DFT results

GGA-PBEsol run on Pt4GeSi3 in Pm, uniaxially strained by +2% along [100], zero transverse strain finished: mean nearest-neighbour distance = 2.439 angstrom, shortest Ge–X distance (X in the first shell) = 2.517 angstrom, first-shell Ge bond distance (max.) = 2.948 angstrom